First-principles data

Compound  Space group  System  Functional  Result
CrPS4  C2/m  (001)-oriented surface, top layer 2 S, then S, from the bulk band edges  r2SCAN+rVV10  conduction band minimum below the vacuum level 4.8 eV
Bi6WO12  R-3  (10-10) surface, ending in Bi over BiO (out of BiO2), half a plane of O, O (out of BiO2) and BiO2  DFT (r2SCAN)  surface energy γ 0.3 J m-2